First-principles data

Calculations on Ca3RuFe2O9 (P4/mmm, No. 123) (lattice fixed to that of Sr3RuFe2O9) with vdW-DF-cx yield a density of states N(E) averaged over approximately E_F ± 0.4 eV of 0.420 states/eV per atom, a near-E_F spin polarization of -17.08 % and a maximum spin magnetic moment on a single atom of 2.835 μ_B.

With r2SCAN, we obtain for copper germanate (P2_1/c, No. 14) (ε_biax = +1.5% in the (001) plane) a density of states N(E) averaged over approximately E_F ± 0.4 eV of 0.463 states/eV per atom, an E_strained − E_unstrained of 3.134 meV/atom and an avg. in-plane stress (+ = tension) of 3.380 GPa.

With HSE03, we obtain for Cr2NiAg (P4/mmm, No. 123) a density of states N(E) averaged over approximately E_F ± 0.4 eV of 0.681 states/eV per atom and a maximum spin magnetic moment on a single atom of 3.540 μ_B.

With PBEsol, we obtain for AuCuSb (P2_13, No. 198) a density of states N(E) averaged over approximately E_F ± 0.4 eV of 0.413 states/eV per atom.

With rev-vdW-DF2, we obtain for Ti3TaSe8 (P-3m1, No. 164) a density of states N(E) averaged over approximately E_F ± 0.4 eV of 0.421 states/eV per atom.

With PBEsol, we obtain for Ti3Si2O (C2/m, No. 12) a density of states N(E) averaged over approximately E_F ± 0.4 eV of 0.665 states/eV per atom.

Calculations on Mo7Co6 (R-3m, No. 166) with PBEsol yield a density of states N(E) averaged over approximately E_F ± 0.4 eV of 1.044 states/eV per atom.

Calculations on FeCo2B (Pnma, No. 62) ((010)-plane biaxial strain: +2.4%, cell clamped out of plane) with r2SCAN yield a density of states N(E) averaged over approximately E_F ± 0.4 eV of 0.670 states/eV per atom, a near-E_F spin polarization of -56.59 %, a maximum spin magnetic moment on a single atom of 2.943 μ_B, an E_strained − E_unstrained of 15.95 meV/atom and an avg. in-plane stress (+ = tension) of 10.78 GPa.

Calculations on FeCo2Al3 (P4/mmm, No. 123) with HISS yield a density of states N(E) averaged over approximately E_F ± 0.4 eV of 0.158 states/eV per atom, a near-E_F spin polarization of -20.21 % and a maximum spin magnetic moment on a single atom of 0.605 μ_B.

With r2SCAN, we obtain for CrBiTe2 (R-3m, No. 166) (pressurized to 1.5 GPa) a density of states N(E) averaged over approximately E_F ± 0.4 eV of 0.293 states/eV per atom and a maximum spin magnetic moment on a single atom of 3.138 μ_B.

With r2SCAN, we obtain for Y10CdAg (I4/mmm, No. 139) a density of states N(E) averaged over approximately E_F ± 0.4 eV of 1.435 states/eV per atom.

Calculations on Co3PtPd (R3m, No. 160) (FM spin arrangement) with r2SCAN+rVV10 yield a density of states N(E) averaged over approximately E_F ± 0.4 eV of 0.901 states/eV per atom, a near-E_F spin polarization of -67.30 % and a maximum spin magnetic moment on a single atom of 2.098 μ_B.